Simulation summary

orthorhombic ZrCoZn (Cmcm, orthorhombic); r2SCAN; volume: 15.2 Å³ per atom
orthorhombic AuSc₇Hf₁₆N₁₆ (Fmmm, orthorhombic); r2SCAN; volume: 14.1 Å³ per atom
(HNO3)(XeF2) (Pnma); r2SCAN+D4; magnetic moment: 0.00 μB per atom
cubic UV₂Al₂₀ (Fd3̄m, cubic); r2SCAN (remark: the magnetic order is undecided); magnetic moment: 0.00 μB per atom
YNiP (P63/mmc), (10-14) surface; the study of adsorption in HSE06 (starting from r2SCAN's structures); adsorption energy of COOH by HSE06: -2.55 eV; adsorption energy of COOH less that of HCOO by HSE06: 0.755 eV; adsorption energy of HCOO by HSE06: -3.30 eV
monoclinic Pb₃Mo₁₅Se₁₉ (P2₁/m, monoclinic); r2SCAN; calculated band gap: 0.09 eV
AcNbO4 (I41/a); HSE06; calculated band gap: 6.04 eV
GdMo5O8 (P21/c); r2SCAN; shear modulus: 89 GPa; Young's modulus: 232 GPa
triclinic Ag₂CuPSe₄ (P1, triclinic), nonmagnetic calculation; r2SCAN; volume: 22.8 Å³ per atom
hexagonal Hf₂Re₃Mn (P6₃/mmc, hexagonal); r2SCAN; volume: 16.7 Å³ per atom
ZrSnO4 (Cmmm); HSE06; calculated band gap: 3.94 eV
monoclinic InSbS₄ (P2/m, monoclinic); optB86b-vdW; density: 4.41 g/cm³; energy above competing phases: 92 meV/atom
NaCl-type ScO (100) surface; r2SCAN (remark: on (100), next to Sc); barrier to splitting adsorbed NH3 in r2SCAN: 0.66 eV; energy of NH3's fragments side by side in r2SCAN: -2.69 eV; transition-state energy for splitting NH3 in r2SCAN: -0.557 eV
monoclinic Pd₅Ge (C2/m, monoclinic); r2SCAN; mean energy of a set of vacancies: 1.13 eV
hexagonal LaMgGa₄ (P6/mmm, hexagonal); r2SCAN; volume: 20.4 Å³ per atom
orthorhombic TiCoNi₂ (Amm2, orthorhombic); PBEsol; volume: 11.2 Å³ per atom
tetragonal Mn₄Ni₁₅Sb (001) surface (P4/mmm, tetragonal); r2SCAN; adsorption energy of H by r2SCAN: -0.425 eV; adsorption energy of CO by r2SCAN: -1.40 eV; adsorption energy of H less that of CO by r2SCAN: 0.98 eV
orthorhombic BaNi₅B₂ (Immm, orthorhombic); r2SCAN; volume: 12.4 Å³ per atom
RbSn3As3 (Pnma), (001) surface; r2SCAN; adsorption energy of whole CO2 in r2SCAN: -0.24 eV
A-type La₂O₃; evGW0 from r2SCAN; least direct gap by evGW0: 6.25 eV; vs experiment: La2O3 (C-form, Ia-3): optical gap 5.6 eV (film, onset of strong absorption, UV absorption edge)
3R delafossite YCuO₂; HSE06; calculated least direct gap: 4.01 eV; calculated band gap with spin-orbit coupling: 3.90 eV; vs experiment: YCuO2 (phase not stated): optical gap 3.5 eV
Bi16Ti15MoO56 (P-1); r2SCAN; volume: 12.8 Å³ per atom
rhombohedral BiCdO₃ (R3, rhombohedral), wavelength: 450; HSE06 with independent particles, at long wavelengths; long-wave refractive index by independent particles on HSE06's bands: 2.28; long-wave birefringence by independent particles on HSE06's bands: 0.139
monoclinic V₂Cu (001) surface (P2₁/m, monoclinic); r2SCAN; work function: 4.71 eV